orthorhombic ordered Si0.5Ge0.5 in Iba2, no. 45, (1 0 0) surface plane, 13.5 Å film with H-terminated surfaces
functional: r2SCAN meta-GGA
nucleus-to-nucleus film thickness excluding hydrogen atoms: 11.36 Å
smallest separation between two non-hydrogen atoms: 2.351 Å

4H-SiC in P63mc, (10-10) surface, 8.0 Å film, hydrogen-capped
functional: DFT (PBEsol)
nucleus-to-nucleus film thickness excluding hydrogen atoms: 7.079 Å
smallest separation between two non-hydrogen atoms: 1.875 Å

hexagonal-diamond Ge in P63/mmc, (11-20) surface, 4.0 Å film, hydrogen-capped
functional: DFT (PBEsol)
nucleus-to-nucleus film thickness excluding hydrogen atoms: 1.929 Å
smallest separation between two non-hydrogen atoms: 2.426 Å

hexagonal diamond Sn in P6_3/mmc, no. 194, (0001) surface plane, 18.9 Å film with H-terminated surfaces
functional: DFT (PBEsol)
nucleus-to-nucleus film thickness excluding hydrogen atoms: 15.95 Å
smallest separation between two non-hydrogen atoms: 2.804 Å

diamond cubic Si in Fd-3m, (001) surface, 4.1 Å film, hydrogen-capped
functional: DFT (PBEsol)
nucleus-to-nucleus film thickness excluding hydrogen atoms: 2.664 Å
smallest separation between two non-hydrogen atoms: 2.337 Å

Ge3Sn in P21/m, (010) surface, 6.2 Å film, hydrogen-capped
functional: DFT (PBEsol)
nucleus-to-nucleus film thickness excluding hydrogen atoms: 4.451 Å
smallest separation between two non-hydrogen atoms: 2.440 Å

zinc-blende Sn0.5Ge0.5, (1 1 0) surface plane, 10.8 Å film with H-terminated surfaces
functional: DFT (PBEsol)
nucleus-to-nucleus film thickness excluding hydrogen atoms: 8.554 Å
smallest separation between two non-hydrogen atoms: 2.621 Å